- O diffusion along the coincidence interface of Mo(110) with Si-terminated 3C-SiC(111), matched at 6:5 surface cells, rotated by 19.5°, SiC strained by 2.3% and 0.2%: r²SCAN (remark: this method missed its lab check; an idealized interface) migration barrier of the interstitial O (along [-111]) 1.68 eV, migration barrier of the interstitial O (along [1-12]) 1.83 eV